Computed values

DFT-PBE predicts that Ti2BC(100) (space group P2_1/m, monoclinic) (8.7 Å slab) (remark: doubtful: it includes the strain energy of another functional's geometry) has a surface energy per unit area of 1.58 J m-2.
DFT-HSE06 predicts that a two-dimensional (2D) nanosheet of Hf2Pt2Se3S5 (remark: doubtful: it includes the strain energy of another functional's geometry) has a ΔE_mix vs. isostructural 2D HfPtSe4 and 2D HfPtS4 of -20.61 meV/atom.
DFT-PBE predicts that the (100) surface of ZrGe (space group Pnma) (14.0 Å film) has a near-Fermi-level density of states (DOS, window half-width ≈ 0.2 eV) of 0.518 states/eV per atom.
DFT-PBEsol predicts that Sc3B2Al3N8 (space group Pm, monoclinic) has an electron effective mass of 0.46 mₑ.
DFT-r2SCAN gives a manganese-on-nickel substitution in CuAl2-type Ta2Ni (1-in-8 replacement) a substitution energy of 1.05 eV.
PBEsol+D3 predicts that a two-dimensional (2D) nanosheet of ordered In0.5Ga0.5Se (space group R3m, rhombohedral) (1-layer) (remark: doubtful) has a VBM depth below vacuum of 5.60 eV.
DFT-PBE gives a cadmium-on-indium substitution in InGaPAs (space group Pmm2, orthorhombic) (1-in-8 replacement) an a-axis lattice constant of 4.087 Å, a b of 4.132 Å, a unit-cell parameter c of 5.907 Å, an average distance from the impurity site to the 4 nearest atoms of 2.593 Å and a volume change per atom of -0.265 %.
SevenNet-l3i5 (machine-learned potential) gives Ga4AlIn3Sb8 (space group R3m, rhombohedral) a shear modulus (VRH average) of 15.44 GPa, a Hill-averaged Young's modulus of 40.06 GPa, a second-order elastic constant C11 of 56.27 GPa, a second-order elastic constant C12 of 23.16 GPa, a second-order elastic constant C13 of 20.14 GPa and a second-order elastic constant C33 of 56.88 GPa.
DFT (LDA) predicts that a molybdenum-on-silicon substitution (site 2 of 5) in SiC (space group P3m1, trigonal) (1-in-20 replacement) (remark: doubtful) has a total spin moment ms of the cell of 0.249 Bohr magnetons and a largest local spin magnetic moment μ_spin of 0.205 Bohr magnetons.
DFT-PBEsol predicts that N substituting for O in rutile HfO2 (space group P42/mnm) (12.5% N) (remark: doubtful) has a largest local spin magnetic moment μ_spin of 0.603 Bohr magnetons.
optB88-vdW predicts that a germanium-on-aluminum substitution in Sc2AlN3 (space group Immm, orthorhombic) (-1.5% biaxial strain in the (001) plane (cubic {110}), 1 in 5 substituted) has a computed E_LUMO − E_HOMO of 0.000 eV.
In experiments on bulk Ga2O3 (β, C2/m), the optical gap is 4.7 eV (single crystal, (100) face, UV transmission). HSE06@PBE gives β-Ga2O3(100) (space group C2/m, monoclinic) (11.9 Å slab) a computed band gap of 3.99 eV.